DFT results

BiB3O6 (Pca21), neutral Bi vacancy, Bi-rich by DFT-r2SCAN => formation energy of the unrelaxed defect 9.22 eV, total moment difference (final − initial) 1 μB
AgZnAsS3 (Cc, No. 9), neutral vacant sulfur site (Va_S), Wyckoff position 4a at (0.38, 0.37, 0.15), S-rich limit by DFT-r2SCAN => formation energy of the unrelaxed defect 2.90 eV, total moment difference (final − initial) 0.0 μB
BaGaGe (P63/mmc, No. 194), neutral vacant germanium site (Va_Ge), Ge-rich by DFT-r2SCAN (remark: Another defect let the crystal relax to a form that is 3 meV per atom lower, so the crystal may be unstable, though in a metal so small a gain may come from the sampling of k-points) => formation energy of the unrelaxed defect 2.08 eV
dhcp neodymium, neutral vacancy (Va_Nd), Wyckoff position 2a at (0, 0, 0), Nd-rich limit by DFT-r2SCAN => formation energy of the unrelaxed defect 1.81 eV
YCu4Al8 (I4/mmm, No. 139), neutral vacant copper site (Va_Cu), Cu-rich by DFT-r2SCAN => formation energy of the unrelaxed defect 1.08 eV, total moment difference (final − initial) 0.0 μB
Ti3WN4 (Pm-3m, No. 221), neutral vacant tungsten site (Va_W), W-rich by DFT-r2SCAN (remark: Another defect let the crystal relax to a form that is 10 meV per atom lower, so the crystal may be unstable, though in a metal so small a gain may come from the sampling of k-points) => formation energy of the unrelaxed defect -1.03 eV, total moment difference (final − initial) 0.0 μB
Gd6MoO12 (R-3, No. 148), neutral vacant oxygen site (Va_O), Wyckoff position 18f (0.04, 0.18, 0.89), in the O-rich limit by DFT-r2SCAN => formation energy of the unrelaxed defect 5.72 eV, total moment difference (final − initial) 2 μB
CuAu-ordered copper indium sulfide, neutral vacant copper site (Va_Cu), Cu-rich by DFT-r2SCAN => formation energy of the unrelaxed defect 0.77 eV
SrB6 (strontium hexaboride) (Pm-3m, No. 221), neutral vacant strontium site (Va_Sr), Sr-rich by DFT-r2SCAN => formation energy of the unrelaxed defect 5.96 eV, total moment difference (final − initial) 0.0 μB
TaPd (P4/nmm, No. 129), neutral vacant tantalum site (Va_Ta), Ta-rich by DFT-r2SCAN => formation energy of the unrelaxed defect 3.02 eV, total moment difference (final − initial) 0.0 μB
CuAu-I-type MnIr, neutral vacant manganese site (Va_Mn), Mn-rich by DFT-r2SCAN => formation energy of the unrelaxed defect 3.47 eV, total moment difference (final − initial) 4.3 μB
Heusler ScPd2Al (Fm-3m), neutral Pd vacancy, Pd-rich by DFT-r2SCAN => formation energy of the unrelaxed defect 1.85 eV, total moment difference (final − initial) 0.0 μB
Pt5InSi (P4/mmm), neutral Si vacancy, Si-rich by DFT-r2SCAN => formation energy of the unrelaxed defect 4.76 eV, total moment difference (final − initial) 0.0 μB
hexagonal Pd2Ge (P-62m), neutral Pd vacancy, site 3f at 0.39 0 0, Pd-rich by DFT-r2SCAN => formation energy of the unrelaxed defect 1.28 eV, total moment difference (final − initial) 0.0 μB
Ba2V2O7 (barium pyrovanadate) (P-1, No. 2), neutral vacant vanadium site (Va_V), 2i site at (0.21, 0.95, 0.34), V-rich conditions by DFT-r2SCAN => formation energy of the unrelaxed defect 16.60 eV, total moment difference (final − initial) 1 μB
Ti3NbN4 (Pm-3m, No. 221), neutral vacant nitrogen site (Va_N), nitrogen-rich environment, lattice site 3d at (x, y, z) = (0.5, 0, 0) by DFT-r2SCAN => formation energy of the unrelaxed defect 2.64 eV, total moment difference (final − initial) 0.0 μB